Calculated properties

Calculations on a film, in (010) orientation, of MgPd3P (~8 Å thick, indexed on the ordered crystal's axes, outermost Mg replaced by Hg) with OFR2 yield a density of states within about 0.2 eV of the Fermi level of 0.569 states/eV per atom.